Calculated properties

Nb2CO [P-6m2], strained +4.5% in shear between [11-20] and [1-100]
functional: LAK
density of states within about 0.2 eV of the Fermi level: 0.075 states/eV per atom

CuGaF4 [R-3m]
functional: PBEsol
remark: doubtful
density of states within about 0.2 eV of the Fermi level: 0.302 states/eV per atom

monoclinic CoGe, strained +1.5% in shear between [010] and [100]
functional: vdW-DF-cx
density of states within about 0.2 eV of the Fermi level: 0.586 states/eV per atom

IrNiSi2 [Pmn2_1]
functional: LDA
density of states within about 0.2 eV of the Fermi level: 0.174 states/eV per atom

Zr2SiGe [Pmmm]
functional: PBE
density of states within about 0.2 eV of the Fermi level: 0.426 states/eV per atom
mean Fermi velocity: 3.936 10⁵ m/s

TiVGe2 [Pmm2]
functional: RPBE
density of states within about 0.2 eV of the Fermi level: 0.664 states/eV per atom
mean Fermi velocity: 3.951 10⁵ m/s

FePtPdNi [Pmmm], ε_biax = -1.2% in the (010) plane
functional: WC
density of states within about 0.2 eV of the Fermi level: 0.874 states/eV per atom
mean Fermi velocity: 3.182 10⁵ m/s
spin polarisation near the Fermi level: -53.89 %
largest spin moment on one atom: 3.199 μB

HfMoS3Te [P3m1]
functional: r²SCAN+rVV10
density of states within about 0.2 eV of the Fermi level: 0.529 states/eV per atom

Hf4WSi5 [R-3m]
functional: PBE
remark: doubtful
density of states within about 0.2 eV of the Fermi level: 0.279 states/eV per atom

HfWO4 [Cmmm], ε_biax = -1.5% in the (001) plane
functional: BLYP
density of states within about 0.2 eV of the Fermi level: 0.828 states/eV per atom
energy relative to the unstrained cell: 5.733 meV/atom
mean in-plane stress, positive in tension: -4.703 GPa

AuBiO2 [P4mm]
functional: PBE+D4
remark: doubtful
density of states within about 0.2 eV of the Fermi level: 0.186 states/eV per atom

FeS [P4/nmm], ε_biax = -0.8% in the (001) plane
functional: PBE+D3(BJ)
density of states within about 0.2 eV of the Fermi level: 0.553 states/eV per atom
mean Fermi velocity: 3.062 10⁵ m/s
energy relative to the unstrained cell: 1.760 meV/atom
mean in-plane stress, positive in tension: -1.837 GPa

Au4BN2Cl [P4/mmm]
functional: PBE
density of states within about 0.2 eV of the Fermi level: 0.186 states/eV per atom

NaBa3N [P63/mmc], +4.5% shear strain between [0001] and [1-100]
functional: WC
density of states within about 0.2 eV of the Fermi level: 0.788 states/eV per atom

Cu3Ag3Sn2 [P4mm], under 10 GPa
functional: PBE
density of states within about 0.2 eV of the Fermi level: 0.289 states/eV per atom

SbVCl4I4 [Pmmm], strained +1.5% in shear between [100] and [001]
functional: PBE+D3(BJ)
density of states within about 0.2 eV of the Fermi level: 0.386 states/eV per atom
spin polarisation near the Fermi level: 34.41 %
largest spin moment on one atom: 1.046 μB
energy relative to the unstrained cell: 0.247 meV/atom
shear stress: 0.175 GPa

Mo2N [I4_1/amd]
functional: PBE
density of states within about 0.2 eV of the Fermi level: 0.715 states/eV per atom

ordered CoGa0.5Al0.5 [P4/mmm], +3% [110] uniaxial strain
functional: LDA
density of states within about 0.2 eV of the Fermi level: 0.545 states/eV per atom
mean Fermi velocity: 2.517 10⁵ m/s

Ta2AlCN2 [Pm]
functional: LDA
density of states within about 0.2 eV of the Fermi level: 0.350 states/eV per atom

HfSnO2S2 [Cmmm], under 16 GPa
functional: SCAN
density of states within about 0.2 eV of the Fermi level: 0.084 states/eV per atom

HfTiN [Cmmm]
functional: rVV10
density of states within about 0.2 eV of the Fermi level: 0.451 states/eV per atom

TaNi3Cu3Ga [Pmmm], under 8 GPa
functional: AM05
density of states within about 0.2 eV of the Fermi level: 0.910 states/eV per atom

VSTe, sheet
functional: RPBE
remark: doubtful
density of states within about 0.2 eV of the Fermi level: 0.698 states/eV per atom
spin polarisation near the Fermi level: 79.29 %

SnSi3C2Ge2 [Pm], +0.8% biaxial strain in the (010) plane
functional: GFN1-xTB (tight binding)
density of states within about 0.2 eV of the Fermi level: 0.044 states/eV per atom
energy relative to the unstrained cell: 1.609 meV/atom
mean in-plane stress, positive in tension: 1.829 GPa